{"formula": "GdCo2Ni2B(011) slab", "sg": "Cmmm, orthorhombic", "xc": "r2SCAN meta-GGA", "surface energy per unit area [J/m^2]": 2.11}
{"formula": "HoB", "sg": "R-3m", "xc": "r2SCAN+D4", "ΔH_f [eV atom⁻¹]": -0.48}
{"formula": "ErNi2Ge2", "sg": "I4/mmm, tetragonal", "xc": "r2SCAN meta-GGA", "incompressibility [GPa]": 134}
{"formula": "lithium tetracyanoborate (LiBC4N4)", "sg": "P-43m, cubic", "xc": "r2SCAN+rVV10", "hole polaron level depth (ε_pol − E_VBM) [eV]": 1.21, "stabilisation energy of the self-trapped hole relative to the delocalised hole [eV]": 0.42}
{"formula": "AuInSe2", "sg": "I-42m, tetragonal", "case": "neutral vacant In site", "xc": "r2SCAN+rVV10", "net magnetic moment of the vacancy supercell relative to the pristine supercell [μ_B]": 1}
{"formula": "ordered Mg0.8Zn0.2Se", "sg": "P3m1, trigonal", "xc": "HSE06 hybrid DFT", "calculated minimum direct band gap [eV]": 2.96}
{"formula": "Zr3GaO(001) slab", "sg": "Cmcm, orthorhombic", "xc": "r2SCAN+rVV10", "surface energy per unit area [J/m^2]": 2.25}
{"formula": "GdCo2Si2", "sg": "I4/mmm, tetragonal", "xc": "r2SCAN meta-GGA", "incompressibility [GPa]": 151}